Computed values

DFT-PBEsol predicts that a (110) thin film of Mg2Li3 (approximately 9 Å thick, with Sc on the outermost Li sites) has a calculated electronic band gap of 0.0 eV. DFT (LDA) gives α-Ti [P63/mmc] a D(E) averaged from about 0.4 eV below to about 0.4 eV above EF of 1.408 states/eV per atom. DFT-PBE gives NbMoTaVO8 [Cmm2, No. 35] an avg. distance from Mo to its 6 NNs of 2.053 angstrom. DFT-PBEsol gives MoTaSe4 [Cm, No. 8] a calculated electronic band gap of 0.0 eV. SevenNet-l3i5 (machine-learned potential) gives HfTi2ZrO8 [P422] (remark: doubtful: the cell and its end members may not have kept one structure) a mixing energy relative to Hf3ZrO8 and Ti3ZrO8 in the P-42m structure of -39.30 meV/atom. revTPSS predicts that neutral fluorine at an interstitial site in Li3NaS2 [Fd-3m, No. 227] (supercell size: 24 atoms) has a total magnetization of the cell of 1 μB and a max. atomic spin moment ms of 0.110 μB. DFT (LDA) predicts that the (10-10) surface of Nb2GaC [P63/mmc] (13.4 Å film) has a surface energy σ of 3.2 J m-2. r2SCAN+D3(BJ) predicts that a neutral Sn interstitial in HfZrSn4S8Se4 [P1] (36-atom cell) has a calculated widest gap in the density of states around EF of 0.656 eV and a calculated energy of the lowest unoccupied state relative to the highest occupied state of 0.000 eV.